CdZr(AsO4)2 (space group I-4m2) by HSE06 with spin-orbit coupling -> conduction-band-edge spin splitting calculated with HSE06 0.000 meV, E_g (HSE06+SOC) 5.29 eV, spin splitting at the top of the valence band with the HSE06 hybrid functional 1 meV, Rashba spin-orbit coupling parameter at the bottom of the conduction band in HSE06 0.01 eV Å, Rashba parameter at the valence band maximum (HSE06) 0.04 eV Å, difference between the minimum direct gap and the fundamental gap (HSE06+SOC) 0.27 eV
HgW₂PS₃ (space group P6̄m2) by HSE06 with spin-orbit coupling -> conduction-band-edge spin splitting calculated with HSE06 25 meV, E_g (HSE06+SOC) 1.06 eV, spin splitting at the top of the valence band with the HSE06 hybrid functional 493 meV, difference between the minimum direct gap and the fundamental gap (HSE06+SOC) 0.00 eV, valence-band-edge valley splitting calculated with HSE06 493 meV
BaPtPH (space group P213) by HSE06 with spin-orbit coupling -> conduction-band-edge spin splitting calculated with HSE06 31 meV, E_g (HSE06+SOC) 1.15 eV, spin splitting at the top of the valence band with the HSE06 hybrid functional 62 meV, difference between the minimum direct gap and the fundamental gap (HSE06+SOC) 0.15 eV, valence-band-edge valley splitting calculated with HSE06 0.000 meV
Tl₂PbGeI₆ (space group R3) by HSE06 with spin-orbit coupling -> conduction-band-edge spin splitting calculated with HSE06 38 meV, Rashba spin-orbit coupling parameter at the bottom of the conduction band in HSE06 0.86 eV Å, fraction of the CBM spin texture along a single axis (HSE06) 48 %, overall uniaxial spin fraction at the conduction band minimum in HSE06 48 %, valence-band-edge valley splitting calculated with HSE06 0.000 meV, difference between the minimum direct gap and the fundamental gap (HSE06+SOC) 0.00 eV
BaHAt (space group P6̄m2) by HSE06 with spin-orbit coupling -> conduction-band-edge spin splitting calculated with HSE06 0.000 meV, E_g (HSE06+SOC) 3.29 eV, spin splitting at the top of the valence band with the HSE06 hybrid functional 0.000 meV, Rashba spin-orbit coupling parameter at the bottom of the conduction band in HSE06 0.00 eV Å, Rashba parameter at the valence band maximum (HSE06) 0.00 eV Å, difference between the minimum direct gap and the fundamental gap (HSE06+SOC) 0.19 eV
LiMoN2H (space group P3m1) by HSE06 with spin-orbit coupling -> conduction-band-edge spin splitting calculated with HSE06 11 meV, E_g (HSE06+SOC) 0.35 eV, spin splitting at the top of the valence band with the HSE06 hybrid functional 0.000 meV, Rashba parameter at the valence band maximum (HSE06) 0.01 eV Å, difference between the minimum direct gap and the fundamental gap (HSE06+SOC) 0.76 eV, valence-band-edge valley splitting calculated with HSE06 0.000 meV